According to PBEsol ΔSCF on r2SCAN+rVV10 geometries, a surface Zn atom (bonded to 5 O; 1.2 Å below the adsorbate-free surface's top heavy atom; one of 2 alike) beside the adsorbed product of the step O-H* + O-InMe2* → (O)2InMe* + CH4 (earlier: InMe3 binds at O-H and loses Me as CH4) on hydroxylated wurtzite ZnO(0001) with a bridging OH density of 5.6 × 10¹⁴ cm⁻² (adsorption density 0.92 nm⁻²) (remark: its lab check passed, but had no case like this; the slab has an unscreened polarization field; the slab's own field lowers the top's lines by roughly 0.2 eV against the substrate's; the product may have lower forms) has a Zn 2p3/2 core-level shift with respect to the substrate line of -0.19 eV.